First-principles data

Calculations on monoclinic Y$_4$AsPTe$_2$ (P2/m) with r²SCAN+rVV10 yield a σ$_{abs}$/V for a small spherical nanoparticle in water at λ = 400–700 nm of 11 μm²/μm³ and a σ$_{abs}$/V for a small spherical nanoparticle in water at λ = 700–1350 nm of 15 μm²/μm³.